Compound & Method & Ir-O bond length in the transition state (breaking bond) [Å] & Imaginary frequency of the transition state (magnitude, rigid slab) [cm-1] & q_Bader(ads) at the TS [e] & ΔE_ZPE‡ for the forward reaction [eV] \\
\hline
reaction IrO(EtCp)* → Ir(EtCp)* + O* on Ir(100) & rev-vdW-DF2 & 2.25 & 197 & -0.81 & -0.05 \\